LaWN$_2$ [P4/mmm] by r2SCAN+SOC -> volume per atom 14 Å³/atom
CaLiSb [I4/mmm] by DFT-HSE06 -> bulk modulus B$_0$ 36 GPa
TiCu$_5$ [Cmmm] by r2SCAN+SOC -> average DOS within approximately ±0.2 eV of the Fermi level 0.701 states/eV per atom
CaMo2O5 [P21/m], +3% biaxial strain in the (100) plane, other dimensions held by DFT (LDA) -> average DOS within approximately ±0.4 eV of the Fermi level 0.452 states/eV per atom